DFT results

Calculations on Bi2Ge4Se7 (Cm) (compare: mixture) with BEEF-vdW against the same mixture (remark: relaxed again to a volume 9% larger than its try's) yield an energy in BEEF-vdW above the mixture of its competing phases of 17 meV per atom. Calculations on Li3Zr3TiNi4In3Pb (Cm) (compare: mixture) with BEEF-vdW against the same mixture relaxed again yield an energy in BEEF-vdW above the mixture of its competing phases of 69 meV per atom.